compound & symmetry & system & theory & remark & result \\
\hline
Sn7Si5C2 & R3m & - & optB88-vdW & - & volume 24.7 Å3/atom \\
Mg6TeS5 & Cm & - & r2SCAN & - & ω_max(Γ) of the simulation cell 352.8 1/cm; enthalpy of mixing ΔH_mix from the F-43m end members MgTe and MgS 25.35 meV per atom \\
Sc2S2Te & Immm & +1.5% biaxial strain in the (100) plane & r2SCAN & - & calculated minimum direct band gap 1.551 eV \\
K2SrSiO4 & I-42m & - & PBEsol+D3 & - & volume 16.0 Å3/atom \\
Al4N3P & Pm & -1.5% biaxial strain in the (001) plane & HISS & without LO-TO splitting & top zone-centre optical mode 770 1/cm \\
vanadium niobium carbide VNbC2 & R-3m & - & PBEsol & - & basal-plane resistivity scaling figure of merit (ρ0λ) 8.487 10⁻¹⁶ Ω m²; bulk resistivity × MFP, c direction 10.45 10⁻¹⁶ Ω m² \\
Cs3SO4F & P-43m & - & r2SCAN & - & electron effective mass 0.47 m_0 \\
BaBTe3 & P1 & - & PBEsol & - & lowest ω_opt(Γ) (< 0 if imaginary) 31.64 1/cm \\